Calculated properties

Crystal	Space group	Case	Functional	Result	experimental value
GaInO3	R3c	+3% biaxial strain in (0001), no Poisson relaxation	WC	orientationally averaged effective hole mass (harmonic average) 1.613 m_0; elastic strain energy 27.45 meV per atom; mean biaxial stress (tension positive) 12.17 GPa	-
NbTa2O6	P-3m1	(0001) plane strained biaxially by +1.2%	CHGNet 0.3.0 (machine-learned potential)	cell volume per atom 10.6 A^3/atom	-
wurtzite GaSb	P63mc	-	r²SCAN	bulk modulus K 54 GPa	GaSb (F-43m): bulk modulus = 57.92 GPa
Cd2CrO4	I4/mmm	-	GGA-PBE	near-Fermi-level density of states (DOS, window half-width ≈ 0.2 eV) 0.326 states/eV per atom; spin polarization P close to the Fermi level 88.72 %; maximum site-projected spin moment 1.512 μB	-